Computed values

Within DFT-HSE06, Br₆GeSn₂ [#12] is found to have a theoretical band gap of 2.6 eV.
F₆KNaSi [#146] was studied in DFT-r2SCAN, where its theoretical band gap equals 8.2 eV.